First-principles data

According to r²SCAN, the lanthanum cerium mercury oxide LaCeHgO$_{2}$ (space group I4mm) has an average interband ε₂ between 800 and 2500 nm of 14.
According to r²SCAN, the hafnium zirconium phosphide HfZrP (space group Pnma) has an average interband ε₂ between 800 and 2500 nm of 31.
At the r²SCAN+rVV10 level, AsLa$_{8}$Sb$_{4}$Te$_{3}$ (space group R$\bar{3}$m) shows an average interband ε₂ between 800 and 2500 nm of 0.92.
At the r²SCAN level, La2MgAlN (space group P4/mmm) shows an average interband ε₂ between 800 and 2500 nm of 25.
At the r²SCAN+rVV10 level, the Ba-Zn-In-Bi compound BaZnInBi$_{2}$ (space group C2/m) shows an average interband ε₂ between 800 and 2500 nm of 22.
According to r²SCAN, the Ta-Nb-Ni-Pt compound TaNbNiPt (space group P4mm) has an average interband ε₂ between 800 and 2500 nm of 33.
According to r²SCAN, the Hf-Cu-Pb compound Hf$_{5}$CuPb$_{3}$ (space group P6$_{3}$/mcm) has an average interband ε₂ between 800 and 2500 nm of 29.
At the r²SCAN level, the Hf-Zr-Mo-Pd compound HfZrMoPd (space group P4mm) shows an average interband ε₂ between 800 and 2500 nm of 43.
At the r²SCAN level, the Ca-In-Sn compound Ca$_{3}$In$_{4}$Sn (space group Cmcm) shows an average interband ε₂ between 800 and 2500 nm of 25.
According to r²SCAN+rVV10, the barium gold tin antimonide Ba$_{2}$Au$_{3}$SnSb$_{4}$ (space group P$\bar{4}$m2) has an average interband ε₂ between 800 and 2500 nm of 20.
According to r²SCAN, Cu$_{2}$In$_{2}$IrPtTi$_{2}$ (space group P$\bar{4}$m2) has an average interband ε₂ between 800 and 2500 nm of 18.
According to r²SCAN, Ta4AlGe (space group P4/mcc) has an average interband ε₂ between 800 and 2500 nm of 27.
At the r²SCAN level, the titanium niobium gallium nitride TiNbGaN (space group P$\bar{6}$m2) shows an average interband ε₂ between 800 and 2500 nm of 33.
According to r²SCAN, FeCo2AuN (space group P4/mmm) has an average interband ε₂ between 800 and 2500 nm of 29.
At the r²SCAN level, the Au-In-Ga compound Au$_{8}$InGa$_{2}$ (space group C2/m) shows an average interband ε₂ between 800 and 2500 nm of 51.
According to r²SCAN, the lanthanum gallium tin oxide La$_{4}$GaSnO (space group Cmcm) has an average interband ε₂ between 800 and 2500 nm of 26.